| Crystal | Symmetry | Functional | Result |
|---|---|---|---|
| Nb5Ga2Al intermetallic | I4/mcm | r2SCAN | electric field gradient (EFG) Vzz at gallium nuclei -4.93 ×10²¹ V/m²; EFG asymmetry (Ga) 0.40; absolute value of the nuclear quadrupole coupling constant of gallium 20.4 MHz; max. NQR freq. (Ga) 10.5 MHz; electric field gradient (EFG) Vzz at aluminum nuclei 0.27 ×10²¹ V/m²; EFG asymmetry (Al) 0.00 |
| Y2Ru intermetallic | I4/mcm | r2SCAN | electric field gradient (EFG) Vzz at yttrium nuclei -8.15 ×10²¹ V/m²; EFG asymmetry (Y) 0.99; electric field gradient (EFG) Vzz at ruthenium nuclei -14.0 ×10²¹ V/m²; EFG asymmetry (Ru) 0.00; absolute value of the nuclear quadrupole coupling constant of ruthenium 156 MHz; max. NQR freq. (Ru) 46.8 MHz |